DFT results

[r²SCAN] Rh6Al2B (rhodium aluminum boride) (Fm-3m), point defect Sn(Al), site fraction 1/8: average DOS within approximately ±0.4 eV of the Fermi level = 0.688 states/eV per atom
[r²SCAN] intermetallic MoRh2Co (I4/mmm), (100) facet, 3.8 Å thick film: workfunction = 4.77 eV
[LDA] GaGeTe3 (P-31m): formation enthalpy = -0.10 eV atom⁻¹
[HISS] IrCo2 (P-6m2), (11-20) surface, 5.2 Å film (remark: not the ground state): computed band-gap energy = 0.00 eV
[PBEsol] ReSeTe, Sb substituting for Se (site 1 of 2) in a sheet, 1 in 12: computed largest eigenvalue gap in the neighborhood of the Fermi level = 0.824 eV, computed occupied-unoccupied gap = 0.000 eV
[PET-OMAD-S (machine-learned potential)] Ag2Au6Al (Immm): average volume per atom = 16.6 Å³/atom
[r2SCAN+SOC] SnSb3 (tin antimonide) (R-3m), point defect Pb(Sb), site fraction 1/24 (remark: doubtful: it includes the strain energy of another functional's geometry): substitutional energy = 0.30 eV
[r²SCAN] Ta4Ga2N (tantalum gallium nitride) (Pbam), point defect V(Ga)^{0}, supercell of 28 atoms: average DOS within approximately ±0.4 eV of the Fermi level = 0.442 states/eV per atom
[r²SCAN] BaZrN2, (100) film, about 10 Å thick, with Ca for the outermost Ba: ionisation energy = 3.27 eV
[PBEsol] V8Ga2C3N3 (P-3m1): formation enthalpy = -0.82 eV atom⁻¹
[PBEsol+DMFT] La2Ni2O5 (C2/c), S substituting for O (4-fold site), 1 in 20 (remark: doubtful: the cells may be in different spin or electronic states, so their differences needn't come from the stated change): highest long-lived on-site d-electron moment in the paramagnetic (PM) phase = 1.786 μ_B, maximum instantaneous local moment of a d shell = 1.860 μ_B
[r²SCAN] MgFe3C (magnesium iron carbide) (Pm-3m), point defect V(Fe)^{0}, supercell of 35 atoms: average DOS within approximately ±0.4 eV of the Fermi level = 0.716 states/eV per atom, spin polarization near the Fermi level = -54.11 %, net spin magnetic moment per cell = 47.18 μ_B, max. atomic spin moment ms = 2.532 μ_B